First-principles data

Formula	Symmetry	Theory	Result
Y$_{4}$SnPSe$_{2}$	P2/m, #10	r²SCAN+rVV10	L* value 63; color coordinate a* 2; colour coordinate b* -2; colour coordinate C* (CIELAB) 2
Na$_{3}$Ce$_{2}$ScS$_{6}$	C2/m, #12	r²SCAN	5d-projected electron count per Ce site in the occupied bands 1.7; 4f-projected electron count per Ce site in the occupied bands 1.2; DOS-weighted average of E − E$_{VBM}$ over occupied Ce 4f states -0.37 eV; 3d-projected electron count per Sc site in the occupied bands 1.5; 3p-projected electron count per S site in the occupied bands 4.9; DOS-weighted average of E − E$_{VBM}$ over occupied S 3p states -3.33 eV
BaCa$_{2}$Zn$_{2}$Sn$_{2}$	R$\bar{3}$m, #166	r²SCAN	electric field gradient (EFG) V$_{zz}$ at tin nuclei -12.3 ×10²¹ V/m²; (V$_{xx}$ − V$_{yy}$)/V$_{zz}$ at the Sn site 0.00
AuZn$_{3}$	P6$_{3}$/mmc, #194	r²SCAN	5d-projected electron count per Au site in the occupied bands 9.8; centroid of the occupied Au 5d PDOS (E$_{F}$ = 0) -5.44 eV; 3d-projected electron count per Zn site in the occupied bands 10; centroid of the occupied Zn 3d PDOS (E$_{F}$ = 0) -7.98 eV
Rb$_{3}$K$_{3}$Bi$_{2}$	P3m1, #156	r²SCAN+rVV10 shifted to the HSE06 gap	calculated optical absorption onset relative to E$_{g}$ 0.19 eV; photon energy at which the direct absorption coefficient reaches 10 μm⁻¹ 1.65 eV; α$_{dir}$(589 nm) 28 per μm; ideal PCE at 0.5 μm absorber thickness (direct transitions only) 6.7 %
Ba$_{2}$CrF$_{6}$	P2$_{1}$/c, #14	r²SCAN+U	Cr NQCC (absolute value) 12.4 MHz; max. NQR freq. (Cr) 6.28 MHz
Sr4LaMg5	P4/mmm	r²SCAN	mean Bader charge on strontium atoms 1.13 e; mean Bader charge on lanthanum atoms 0.65 e; mean Bader charge on magnesium atoms -1.03 e
InTaO4	Pnc2	r²SCAN shifted to the HSE06 gap	refractive index along the a axis at 589 nm 2.16; n$_{b}$(589 nm) 2.13; refractive index along the c axis at 589 nm 2.05